Simulation summary

Q: What does ωB97X-D3(BJ) give for the metathesis reaction RuCl4 + Zn(C2H5)2 → Ru(C2H5)Cl3 + Zn(C2H5)Cl in the gas phase (remark: a ground state's spin is unsure)?
A: The length of the newly formed Ru–C bond in the first product is 1.98 Å, the Mayer's bond order for the new ruthenium-carbon bond in the first-listed product is 1.07 and the Hirshfeld charge of Ru in the first product is 0.50 e.